Simulation summary

When a surface Co atom (bonded to 9 Co, and to C of the adsorbate; level with the adsorbate-free surface's top heavy atom) beside intact adsorbed benzotriazole on clean Co(0001) (adsorption density 1.19 nm⁻²) is calculated with r²SCAN+rVV10, the shortest Co–Co bond length is 2.38 angstrom, the d_max(Co–Co) is 2.53 angstrom and the interatomic distance of the Co-C bond (substrate to adsorbate) is 2.35 angstrom.